DFT results

single Ta atom on unsupported 1H-phase MoTe2 monolayer with one Mo atom removed was studied in HSE06+rVV10 on r²SCAN+rVV10 geometries (remark: not checked against measurements; leaving the opening costs more), where its activation energy for penetration of the sheet from its lowest-energy site equals 7.71 eV. single Ga atom on unsupported 1H-phase TaS2 monolayer with one Ta atom removed was studied in r²SCAN+rVV10 on rev-vdW-DF2 geometries (remark: not checked against measurements; noisy, as this method makes the sheet falsely magnetic), where its activation energy for penetration of the sheet from its lowest-energy site equals 2.63 eV.